DFT results

At the LMBJ level, Cd3ZnS2Te2 in No. 25 shows a me* of 0.19 m_e.

According to DFT-PBEsol, La4PtO8 in Cmmm (at 1.5 GPa) has a me* of 0.57 m_e.